Calculations on an antiparallel bilayer of CdBr2 on InSe in AbbA AcB stacking (sites lettered from the bottom, anions in capitals, strained to a common lattice) with HSE06-D3(BJ) on r²SCAN+rVV10 geometries (remark: not checked against measurements; sensitive to the layer spacing, which this method didn't relax) yield an energy difference from the AbbA BaC stacking order of 100.11 meV per unit cell.
Calculations on SiH4 on clean IrO2(110) (molecular adsorption, coverage 0.83 nm⁻²) with RPBE (remark: the same calculation in r2SCAN+rVV10 missed its lab check; the thin slab distorts; at best metastable, as a reacted form is lower in r2SCAN+rVV10) yield an energy of adsorption, negative when adsorption is favorable of -0.72 eV.
With r²SCAN, we obtain for O at the Σ9 (114)[1-10] symmetric tilt grain boundary in fcc Cu (most stable site, one solute atom per 1.08 nm²) a d_min(O-Cu) at the O solute of 1.99 Å, a net Bader charge of the O solute of -1.14 e and a site volume of the O solute from Voronoi tessellation of 8.4 Å^3.
Calculations on interstitial Ti in wurtzite GaN [P63mc] (charge +2, spin 1, about C3v symmetry, nucleus: Ti with 6 N at 2.12 to 2.34 Å and 6 Ga at 2.34 to 2.65 Å, part of the defect and with the most spin) with PBEsol on HSE06 geometries (remark: transition-metal guests' couplings missed their lab check; much of the isotropic part may be the PAW potential's error; the orbital term is left out, and may be large) yield an A_iso(⁴⁷Ti) of 22.5 MHz.
Calculations on the second transition state in the aqueous oxidation of the Ge-Si bond of GeHF2-SiH3 (a cluster model of SiGe) by HO2⁻ (3 further explicit waters, etchant at 1 mol/L, multistep oxidation; at this point: Si-O forms, Ge-Si breaks and Ge-O breaks) with ωB97M-V/SMD//B3LYP-D4 yield a WBI(Ge–Si_leaving) of 0.79, an intrinsic atomic orbital partial charge on the central germanium atom of 1.07 e and a leaving-silicon IAO charge of 0.54 e.
Calculations on gaseous V(vinyl)Cl3⁻ (triplet, anion of: trichloro(vinyl)vanadium) with ωB97X-D3(BJ) yield a V–C distance (center to ligand) of 2.031 Å, a V–Cl distance (center to ligand) of 2.261 Å, a minimum C-V-Cl angle of 106 °, a θ_max(C–V–Cl) of 108 °, a minimum bond angle θ(Cl–V–Cl) of 111 ° and a θ_max(Cl–V–Cl) of 112 °.
Calculations on V_O in a-InGaZnO4 (cooling rate 3 K/ps) (sample mean) with HISS + transition-state theory with r²SCAN prefactors (remark: a learned potential made the glass; not checked against measurements) yield an Arrhenius activation energy of the defect diffusivity (q = +2, 100–400 °C) of 1.75 eV.
Calculations on the Si vacancy in lutetium monosilicide [Cmcm] with GGA-PBEsol (remark: the same calculation in r2SCAN missed its lab check on diffusion in compounds) yield an effective formation energy at 300 °C and exact stoichiometry of 2.27 eV.
Calculations on Sr-Sn co-doped wurtzite GaN with 12.5% Sr and 12.5% Sn on the cation sites (fully relaxed, single Ga36Sr6Sn6N48 SQS, single domain) with LDA (remark: the same calculation in r2SCAN+rVV10 missed its lab check; the gap is narrow, which makes responses unsure) yield a piezoelectric coefficient d33 of 4.6 pm/V, a piezoelectric coefficient d31 of -2.4 pm/V, a piezoelectric coefficient d15 of -4.9 pm/V and an effective piezoelectric coefficient d33,f of a clamped film along c of 2.94 pm/V.
Calculations on TiCl4 adsorbed on hydroxylated m-HfO2(001), 7.6 bridging OH nm⁻² (molecular adsorption, coverage 0.95 nm⁻²) with rev-vdW-DF2//r²SCAN+rVV10 (remark: not checked against measurements) yield an energy of adsorption, negative when adsorption is favorable of -1.72 eV.
Calculations on adsorbed CH3O on Mo(110) with rev-vdW-DF2 yield a d_min(O–Mo), adsorbate O to surface Mo of 2.13 Å, a C–H bond length in the adsorbate of 1.10 Å and a C–O bond length in the adsorbate of 1.45 Å.
With r²SCAN+rVV10, we obtain for the band of the C-O stretch of CO bonded to Mo (the lower in wavenumber of 2 such; 4 modes per cell) at the reacting site after the step Mo(CO)6 → Mo(CO)5* + CO on β-Si3N4(0001) (NH2: 6.0 nm⁻², NH: 6.0 nm⁻²) (1.5 nm² supercell) (remark: not checked against measurements; the product may have lower forms) an IR intensity per cell from the dynamic dipole normal to the surface of 640 km/mol.
Calculations on interstitial H at the metastable form of the coincidence interface of tetragonal MoSi2(110) with O-terminated α-quartz SiO2(0001) (area per solute 1.59 nm², supercell with 9:7 surface cells, rotation angle 19°, in-plane strains in SiO2 of 4.4% and 4%) with RPBE (remark: not checked against measurements; an idealized interface, with no sites tried inside the SiO2; the partner has distorted; the clean interface may be only metastable) yield a segregation energy at the most stable site, relative to an interstitial site in bulk MoSi2 (negative = favourable) of -1.71 eV.
Calculations on the Si–N scission reaction between F⁻ and a water-solvated silicon nitride cluster (Si(NH2)(OH)2-NHSiH3) (microsolvated by 3 extra waters, 1 mol/L etchant, associative route) with DLPNO-CCSD(T)/CBS//B3LYP-D4 plus ωB97M-V/SMD solvation (remark: this method missed its lab check; in ωB97M-V/SMD it lies below a neighboring minimum, so is no barrier from that side) yield a free energy of the Si–N bond-breaking transition state TS4 relative to the isolated reactants at 25 °C of 47.2 kJ/mol.
Calculations on bis(ethylcyclopentadienyl)ruthenium adsorbed on a full inhibitor layer of methanethiol (bound by MeSH → CH3S* + ½ H2; 6.2 per nm²) on clean TiN(100) (1.78 nm² surface unit cell) with optB88-vdW//r²SCAN+rVV10 (remark: not checked against measurements) yield a molecular ΔE_ads (negative for binding) of -0.91 eV.
Calculations on one Pd atom on free-standing graphene with a six-atom hole (one ring) whose 6 rim atoms are replaced by O with HSE06+rVV10 on r²SCAN+rVV10 geometries (remark: the same calculation in r2SCAN+rVV10 missed its lab check) yield a binding energy at the most stable site, relative to the free atom (positive = bound) of 1.33 eV, a relative energy of the permeation transition state (reference: isolated atom) of -0.28 eV, an energy at the global minimum site vs. adatom on the pristine sheet of -0.15 eV and an energy at the through-sheet saddle point with respect to an adatom on the defect-free sheet of 0.90 eV.
Calculations on La3HfSb5 [P63/mcm] (r2SCAN structure) with r²SCAN + spin-orbit coupling + Boltzmann transport with a constant mean free path (remark: not checked against measurements; without dispersion, so weakly bound layers or chains may lie too far apart) yield a transverse ordinary magnetoresistance Δρ/ρ_0 (three-axis mean, B × mean free path = 100 T·nm) of 0.71 %, a transverse ordinary magnetoresistance Δρ/ρ_0 (three-axis mean, B × mean free path = 1000 T·nm) of 17 %, an ordinary (orbital) longitudinal magnetoresistance averaged over three axes at a field–mean-free-path product of 100 T nm of 0.32 % and an ordinary (orbital) longitudinal magnetoresistance averaged over three axes at a field–mean-free-path product of 1000 T nm of 5.3 %.
With HSE06 on r²SCAN geometries, we obtain for an O atom (bonded to 1 Ga and 3 Zn; 3.20 Å from the defect) at an O vacancy holding two H (charge +2; as one H on metal and a hydroxyl; the missing O was bonded to 2 Ga and 1 Zn; nearest metals Ga at 1.8 Å, Zn at 1.9 Å, Ga at 2.0 Å, Ga at 3.2 Å and Ga at 3.4 Å) in a-In–Ga–Zn–O with cation ratio In:Ga:Zn = 1:1:4 (remark: such values missed their lab check; a learned potential made the glass) a nuclear quadrupole coupling constant C_Q of ¹⁷O of -2.16 MHz.
Calculations on one Ne atom in porous organosilicate glass (SiCOH) with two methyl groups to three Si (modelled as Si27C18O45H54) (at one cell's bottleneck, centred 2.89 Å from the nearest atom of the undisturbed glass, closest contact Ne to O 2.94 Å) with rev-vdW-DF2 on r²SCAN+rVV10 geometries (remark: not checked against measurements; the glass is a bond-switching model; a lower path may be missing) yield an E_TS − E_gas for permeation (TS: highest point of the easiest path through the glass, gas: free-gas reference state) of -0.06 eV and an activation energy for diffusion, from the most stable site to the top of the easiest path through the glass of 0.02 eV.
With ωB97M-V//ωB97X-D3(BJ), we obtain for the gas-phase ion-pair formation e⁻ + Pd(PMe3) → Pd⁻ + PMe3⁺ + e⁻ (remark: not checked against measurements) a 0 K thermochemical threshold energy of 9.32 eV.
With HSE, we obtain for Ge incorporated on the Zr sublattice in monoclinic zirconia [P21/c] (charge +1, spin 1/2, about C1 symmetry, nucleus: O with 3 Zr at 2.06 to 2.15 Å, 2.62 Å from the atom with the most spin) a net p-electron spin within the atom's projector augmented-wave sphere of 0.063 electrons.
With PBE0-D3(BJ)//ωB97X-D3(BJ), we obtain for the gas-phase dissociation AlCl(NMe2) → Al(NMe2) + Cl (remark: not checked against measurements) a bond strength (BDE, 0 K) of 3.43 eV.
With r²SCAN+rVV10, we obtain for anatase-type TiO2 with Ti-site co-doping by 1 La and 1 Ta per 16 formula units (energetically preferred among sampled configurations, mechanically free, C2 structure) (remark: not checked against measurements) an average Ti–ligand bond length of 1.933 Å, an effective coordination number of Ti of 5.6, an average Ta–ligand bond length of 1.981 Å, an effective coordination number of Ta of 5.8, an average La–ligand bond length of 2.341 Å and an effective coordination number of La of 6.
Calculations on a surface Zn atom (bonded to 2 O, and to N of the adsorbate; 0.2 Å above the adsorbate-free surface's top heavy atom) beside the adsorbed product of the step Hf(NMe2)4 → Hf(NMe2)3* + NMe2* on bare wurtzite ZnO(10-10) (coverage 0.75 per nm²) with HSE06 ΔSCF on r²SCAN+rVV10 geometries (remark: its lab check passed, but had no case like this; the product may have lower forms) yield a zinc 2p3/2 core-electron binding energy shift (ΔCEBE) from the same level in the substrate of 0.31 eV.